Computed values

Formula & Symmetry & Theory & Remark & Result \\
\hline
monoclinic CsKTl2O2 & Cm & DD-r2SCANH & - & theoretical band gap 2.82 eV \\
orthorhombic WMoIrNi & Pmmm & DFT-r2SCAN & - & lowest optical phonon at the zone centre (negative if imaginary) 129.3 cm⁻¹ \\
B5N4As & I-4m2 & SevenNet-l3i5 (machine-learned potential) & doubtful: it relaxed to a cell whose proportions differ from the given one's by over 8% & bulk modulus 285 GPa \\
rhombohedral Sr2Pt3Zn & R-3m & AM05 & - & volume 19.4 Å³/atom \\